Computed values

With r2SCAN+rVV10, we obtain for a short-circuited Pt(001)/PbTiO3(001)/Pt(001) capacitor with a tetragonal P4mm film (17 cation planes thick, ending in PbO, fcc Pt strained to fit the film, single domain, with Ba in place of all the outermost cations at its top interface, polarized away from the top interface, planes counted from the interface that the polarization points away from) (remark: not checked against measurements; an interface reacted) a g(E_F) for cation layer 13 of 6.8e-05 per eV per cation, a g(E_F) for cation layer 14 of 0.00056 per eV per cation, a g(E_F) for cation layer 15 of 0.0024 per eV per cation, a g(E_F) for cation layer 16 of 0.0094 per eV per cation and a g(E_F) for cation layer 17 of 0.10 per eV per cation.